DFT results

formula & system & functional & remark & result \\
\hline
amorphous WO3 with 4.1 OH/nm² (model of the native oxide on W) & reaction MoCl5 → MoCl4* + Cl* at a full inhibitor layer of butylphosphonic acid (bound by BuPO3H2 + OH* → PC4H10O3* + H2O; 1.4 per nm²), less one molecule per cell,, supercell area of 1.46 nm² & r2SCAN+rVV10 & an unconfirmed saddle; one patch of a glass that a learned potential made & Bader charge of the reacting W atom at the transition state 3.00 e; Bader charge of the reacting O atom at the transition state -0.96 e; Bader charge of the reacting Mo atom at the transition state 2.21 e; Bader charge of the reacting Cl atom at the transition state -0.54 e \\
clean W(110) & reaction Mo(PhEt)2 → C16H19Mo* + H* (by C-H scission; Mo(PhEt)2 = bis(ethylbenzene)molybdenum) at a full inhibitor layer of bis(dimethylamino)dimethylsilane (bound by SiMe2(NMe2)2 → SiC4H12N* + C2H6N*; 1.3 per nm²), less one molecule per cell,, supercell area of 1.48 nm² & r2SCAN+rVV10 & - & Bader charge of the reacting W atom at the transition state 0.19 e; Bader charge of the reacting C atom at the transition state -0.38 e; Bader charge of the reacting H atom at the transition state -0.12 e \\